Calculated properties

## TiN/ZnO/TiN stack in short circuit ((0001)-oriented wurtzite film, Ti-terminated (111) electrodes), 8 cation planes thick, rock-salt TiN strained to fit the film, single domain
RPBE on r2SCAN+rVV10 geometries results
remark: not checked against measurements; an interface reacted; sensitive to the k-mesh; carriers spilled into the film in r2SCAN+rVV10, so barriers and fields reflect a pinned band edge, not the interface
out-of-plane electric field E_z inside the film (negative if antiparallel to P): 2.4 MV/cm

## pristine MgO(100) surface, reaction H2 → H* + H* (dissociative adsorption), 1.41 nm² cell
rev-vdW-DF2//r2SCAN+rVV10 results
remark: not checked against measurements
binding energy before reaction (negative if bound): -0.05 eV

## polar o-Hf0.75Zr0.25O2 with 12.5% of the cations replaced by La and 3.12% of the O sites left vacant as compensation, stress-free, one quasi-random Hf21Zr7La4O62 cell, uniform polarization reversal with oxygen crossing the cation planes, through Pbcm
r2SCAN+rVV10 results
remark: includes an atom's hop to another site
average relative displacement of anions and cations on polarization reversal: 0.756 Å
average dynamical charge per anion along the switching path: -2.02 e

## Rh(2,4-pentanedionate)3 surface species on (100)-oriented rhodium, acac: acetylacetonate
r2SCAN+rVV10//rev-vdW-DF2 results
remark: the same calculation in rev-vdW-DF2 missed its lab check
adsorbate binding energy (negative = attractive): -3.71 eV
formation energy referenced to solid Rh and gas-phase CH4, H2O and H2: 14.93 eV

## aluminum nitride AlN (P63mc), Cd replacing Al at a mixed edge–screw threading dislocation with an a+c Burgers vector, Burgers vector 1/3⟨11-23⟩, line along [0001], glide plane (1-100), lowest core structure found, one defect per 10.0 Å of line
HSE06 on r2SCAN geometries results
remark: not checked against measurements
equilibrium charge state q at the dislocation core for E_F = E_VBM + E_g/2: -1 e
most stable charge state in the bulk with the Fermi level at mid-gap: -1 e
core-site defect level (0/-1) above bulk E_v: 1.89 eV
charge transition level ε(+1/0) in the bulk, relative to the VBM: 0.31 eV
charge transition level ε(0/-1) in the bulk, relative to the VBM: 1.01 eV

## underdense amorphous InGaZnO4 of density 4.75 g/cm³, O atom (bonded to 2 In, 1 Ga and 1 Zn; 3.41 Å from the defect) at two interstitial H from a split H2 (charge 0; as one H on metal and a hydroxyl; the metals nearest to either H are Zn at 1.9 Å, In at 1.9 Å, Ga at 2.4 Å, In at 2.5 Å and Zn at 3.2 Å)
r²SCAN results
remark: not checked against measurements; a learned potential made the glass; with the core hole its sign may differ
initial-state O 1s core-level shift (CLS) from the mean O binding energy in the defect-free film: 0.16 eV
initial-state oxygen 1s core-electron binding energy minus that of the same atom without the defect: -0.01 eV

## bare Ru(0001), N atom (bonded to C and W, and to Ru of the surface) of intact adsorbed W(NtBu)2(NMe2)2, coverage 0.63 per nm²
r2SCAN on r2SCAN+rVV10 geometries results
remark: partly dissociated, with a bond stretched by over 18%; at best metastable, as a reacted form is lower
net Bader charge of the nitrogen atom in the ground state: -1.14 e
Bader charge on N in the core-hole state, including the charge of the hole: -1.14 e
extra electrons in the adsorbate's Bader volumes with the core hole relative to the ground state (overestimate of charge transfer): 0.86

## Zr-segregated Mo(110)/Ru(0001) coincidence interface, most stable site, one solute atom per 1.05 nm², matched at 15:16 surface cells, rotated by 24.7°, Ru strained by 3% and 0.9%
r²SCAN results
remark: an idealized interface, with no sites tried inside the Ru
distance from the Zr solute to the nearest Ru atom: 2.62 Å
distance from the Zr solute to the nearest Mo atom: 2.79 Å
Bader charge of the Zr solute: 1.35 e
site volume of the Zr solute from Voronoi tessellation: 16.8 Å^3

## gaseous WF3Cl2, name: dichlorotrifluorotungsten
binary-encounter-Bethe (BEB) theory on G0W0 levels//ωB97X-D3(BJ) results
remark: not checked against measurements
total electron ionization cross section at 70 eV: 13.8 Å²
total electron ionization cross section at 100 eV: 14.0 Å²
total electron ionization cross section at 200 eV: 11.8 Å²
total electron ionization cross section at 500 eV: 7.32 Å²
total electron ionization cross section at 1000 eV: 4.54 Å²

## amorphous oxide of Ga and Zn in the atomic ratio 5:1, Ga atom (bonded to 4 O; 3.21 Å from the defect) at an O vacancy holding one H (charge +1; as H on metal; the missing O was bonded to 3 Ga; nearest metals Ga at 1.6 Å, Ga at 1.9 Å, Ga at 3.0 Å, Ga at 3.2 Å and Ga at 3.6 Å)
r²SCAN results
remark: such values missed their lab check; a learned potential made the glass; includes a lasting rearrangement of the glass
gallium-71 quadrupolar coupling C_Q: 12.6 MHz
asymmetry parameter of the nuclear quadrupole interaction: 0.58

## gallium nitride GaN (P63mc), Ga recoil, wurtzite structure, bonded to 4 N, 192-atom cell at 0 K, kicked about 3° off [000-1], 69° from pointing at a bonded neighbour, on a line that passes 0.2 Å from the N atom 3.2 Å ahead
r2SCAN molecular dynamics results
peak displacement of the struck atom (11.9 eV recoil): 1.73 Å
peak displacement of the struck atom (14.3 eV recoil): 1.85 Å
peak displacement of the struck atom (17.2 eV recoil): 1.98 Å
peak displacement of the struck atom (20.6 eV recoil): 2.11 Å
peak displacement of the struck atom (24.8 eV recoil): 2.24 Å
peak displacement of the struck atom (29.7 eV recoil): 2.37 Å

## rutile GeO2 with 5.6 substitutions per nm² (2 Br for one O) on its originally clean (110) facet, 1.07 nm² cell
r2SCAN+rVV10 results
remark: a rebuilt layer, which a real surface needn't reach; sensitive to the slab's thickness
⟨q_Bader⟩ before modification, lifted surface Ge bonded to 3 added Br: 2.54 e
average Bader charge after modification on lifted surface Ge bonded to 3 added Br: 1.82 e
d_avg of uncleaved germanium–oxygen back bonds before the surface is modified (surface Ge subsequently raised and coordinated by 3 added Br): 1.866 Å
d_avg of uncleaved germanium–oxygen back bonds once the surface is modified (lifted surface Ge carrying 3 added Br): 1.756 Å

## Ga vacancy with added 2 H near the interface of SiO2 on the polar faces of GaN, 3.3 Å into the GaN from interface 1, the Ga face, (0001), of GaN against SiO2
HSE06 results
remark: one site in one model; the defect moves or rebonds away from this site; a broken-symmetry spin state; not checked against measurements
binding energy (positive if bound) relative to 2 separate atoms of interstitial H 4.8 Å into the GaN (Fermi level at the VBM of GaN): 1.60 eV

## Si(100)-(2×1), with one NH2 and one H on each dimer, and every NH2 on the same side of the row, band of the symmetric Si-N stretch of NH bonded to two Si (mixed with the rock of CH3 bonded to Si; Si-C stretch of CH3 bonded to Si; one mode per cell) at the reacting site after the step N-H* + SiMe3(NMe2) → N-SiMe3* + HNMe2, 1.2 nm² cell
rev-vdW-DF2 results
remark: the product may have lower forms
d_avg of the bonds involved in the stretching mode: 1.743 Å

## In2O3 (amorphous), O atom (bonded to 4 In at 2.10 to 2.31 Å) (the higher in coupling of 2 such), defect-free, quenched sample 5
r2SCAN with semicore states results
remark: such values missed their lab check; a learned potential made the glass
NQCC C_Q for ¹⁷O: 3.54 MHz

## C on O's site with added H near the interface of amorphous Al2O3 on β-Ga2O3(-201), 0.8 Å into the β-Ga2O3 from interface 1
HSE06 results
remark: one site in one model
net magnetic moment (spin only) in charge state -1: 0.00 μB

## monoclinic Ga2O3, lithium–titanium complex (Li_Ga–Ti_Ga), charge -1, on the Ga site with 6 O at 1.94 to 2.07 Å
r²SCAN results
remark: such values missed their lab check
initial-state O 1s core-level binding-energy shift relative to the perfect crystal (single atom 3.3 Å from the defect center, lower value of the 2 inequivalent sites at that distance): -1.37 eV
O 1s BE shift vs. defect-free bulk in the initial-state approximation (single atom 3.3 Å from the defect centre, higher-valued of 2 environments at this distance): -0.03 eV
O 1s E_B(defective) − E_B(pristine) in the initial-state picture for an atom 3.4 Å from the defect centre: -1.08 eV
O 1s E_B(defective) − E_B(pristine) in the initial-state picture for an atom 3.5 Å from the defect centre: -0.35 eV

## an extra Ir atom in amorphous Nb2O5, charge +1, mean over cells' lowest sites
r²SCAN results
remark: a learned potential made the glass
net atomic charge of Ir from Bader analysis: 0.77 e
total spin moment M_tot: 0.0 μB

## amorphous oxide of Ga and Zn in the atomic ratio 2:1, Zn atom (bonded to 4 O; 3.82 Å from the defect) at an O vacancy holding one H (charge -1; as H on metal; the missing O was bonded to 2 Ga and 2 Zn; nearest metals Ga at 1.8 Å, Zn at 2.1 Å, Zn at 2.1 Å, Ga at 2.4 Å and Ga at 3.3 Å)
r²SCAN results
remark: not checked against measurements; a learned potential made the glass; metals trap two of the electrons; includes a lasting rearrangement of the glass; without the cell's charged background, about 0.2 eV higher per unit of positive charge; with the core hole its sign may differ
initial-state Zn 1s core-level shift (CLS) from the mean Zn binding energy in the defect-free film: -0.05 eV
initial-state zinc 1s core-electron binding energy minus that of the same atom without the defect: 0.20 eV

## O4SiZr (I41/amd), vacancy–vacancy complex (V_O–V_O), charge -1, spin 1/2, about C2 symmetry, nucleus: O with 1 Si at 1.63 Å and 2 Zr at 2.14 to 2.27 Å, 4.03 Å from the atom with the most spin, mean of 2 alike
HSE06 results
remark: this charge is never the stable one
isotropic ¹⁷O HFCC: -2.09 MHz
anisotropic ¹⁷O hyperfine coupling constant b (A∥ = a + 2b): -0.35 MHz
N↑ − N↓ in the atom's Voronoi cell: 0.004 electrons
atomic p spin population ρ_p (PAW sphere): 0.001 electrons

## SiH2Cl2* → SiH2Cl* + Cl* on Si-terminated C54-TiSi2(111) with 5.9 I/nm² preadsorbed, 1.36 nm² cell
r2SCAN+rVV10//rev-vdW-DF2 results
remark: the same calculation in rev-vdW-DF2 missed its lab check on clean surfaces' barriers; the surface itself rearranges; the layer has a lower arrangement that the search missed; counts from the reactant's rearranged layer; the saddle is mainly another motion than the bond's breaking
reverse activation barrier from the separately adsorbed products: 1.05 eV

## bare CoSi2(111) slab whose topmost trilayer is Si–Co–Si, Cl atom (bonded to Si of the surface; one of 2 alike) of reacted PCl3 (split into P (on Co and Si), 2 × Cl (on Si) and Cl (on Co and Si)), coverage 0.91 per nm²
r2SCAN on r2SCAN+rVV10 geometries results
remark: other products may be lower
net Bader charge of the chlorine atom in the ground state: -0.73 e
Bader charge on Cl in the core-hole state, including the charge of the hole: -0.07 e
extra electrons in the adsorbate's Bader volumes with the core hole relative to the ground state (overestimate of charge transfer): 0.42
full span of initial-state Cl 2p3/2 XPS shifts within the set of like atoms (highest − lowest): 0.22 eV

## the aqueous oxidation of the Ge-Ge bond of GeH(GeH3)(OH)-GeH3 (a cluster model of germanium) by H2SO5, 3 further explicit waters, etchant at 1 mol/L, its parts already together, multistep oxidation
ωB97M-V/SMD//B3LYP-D4 results
remark: this method missed its lab check; no saddle was found, so a constrained structure stands in for it
free energy of the Ge–O bond-forming transition state TS1 relative to the isolated reactants at 25 °C: 20.8 kJ mol⁻¹

## amorphous oxide of In and Ga in the atomic ratio 1:1, O atom (bonded to 1 In and 3 Ga; 2.63 Å from the defect) at an O vacancy holding one H (charge +1; as H on metal; the missing O was bonded to 2 In and 2 Ga; nearest metals Ga at 2.1 Å, In at 2.2 Å, Ga at 2.4 Å, In at 2.9 Å and In at 3.4 Å)
r²SCAN results
remark: such values missed their lab check; a learned potential made the glass; the structure isn't a minimum in HSE06
NQCC C_Q for ¹⁷O: 2.34 MHz
asymmetry parameter of the nuclear quadrupole interaction: 0.43